AlPaRu2 (P4/mmm, No. 123)
functional: r²SCAN
volume per atom: 16.7 A^3/atom

Bi15Sc16TaS48 (R3)
functional: r²SCAN
volume per atom: 23.7 A^3/atom

Ge26PbTe27 (Fm-3m, No. 225)
functional: HSEsol
volume per atom: 25.9 A^3/atom

Cu8In7S8ScSe8 (C2, No. 5)
functional: r²SCANh
volume per atom: 22.7 A^3/atom

Ni2PbSc2 (Cmmm, No. 65)
functional: r²SCAN
volume per atom: 17.9 A^3/atom

Ca32Ti7WN32 (P1)
functional: r²SCANh
volume per atom: 15.7 A^3/atom

BaInPb (P6_3/mmc, No. 194)
functional: r²SCAN+rVV10
volume per atom: 35.0 A^3/atom

CdCuGaS3 (C222_1, No. 20)
functional: HSE06+D3
volume per atom: 20.1 A^3/atom

NbSeTa (P4/nmm, No. 129)
functional: r²SCAN+rVV10
volume per atom: 18.8 A^3/atom

OScY3 (Pm-3m, No. 221)
functional: r²SCAN+rVV10
volume per atom: 23.2 A^3/atom

Ag2GeS2Te (Cc, No. 9)
functional: r²SCAN+rVV10
volume per atom: 24.5 A^3/atom

BFeW (Pnma, No. 62)
functional: r²SCAN
volume per atom: 10.5 A^3/atom